Ba4Sr3Ca2 (C2/m) by r²SCAN -> formation enthalpy 0.02 eV/atom
TiRuPtAl (P4mm), Zr dopant on a Ti site, 1 of 8 replaced by HSE (remark: doubtful: it includes the strain energy of another functional's geometry) -> substitution energy E_sub 0.43 eV
K3InBr4 (I4/mmm), (100) facet, 6.5 Å thick by DFT-LDA -> IP 5.14 eV
ScTe3 (Cmcm), atomically thin sheet, number of layers: 1 by rVV10 (remark: doubtful) -> cleavage energy E_cl 0.39 J m-2
Ru3CoAl4 (P4/mmm), neutral Al monovacancy (8-fold site), 32-atom supercell, referenced to the pure elements by r²SCAN -> defect formation enthalpy ΔH_f 4.71 eV
Al2C (P-3m1), Sn dopant on an Al site, 1 of 18 replaced by r²SCAN -> near-Fermi-level density of states (DOS, window half-width ≈ 0.4 eV) 0.128 states/eV per atom
In2MnHfTiS6 (C2) by HSE -> maximum local spin moment 4.448 μ_B
ScTi4Rh5 (P4/mmm), (101) facet, 11.7 Å thick by HSE -> theoretical bandgap 0.00 eV